Calculated properties

Within r2SCAN on r2SCAN+rVV10 geometries, a C atom (bonded to 3 H and C; one of 8 alike) of intact adsorbed Hf(NEt2)4 on Ru(0001), with a quarter layer of O in hcp hollows (2×2) (coverage 0.57 per nm²) is found to have an initial-state Bader charge of C (no core hole) of -0.03 e and a range of initial-state C 1s core-level shifts among like atoms (max − min) of 0.26 eV.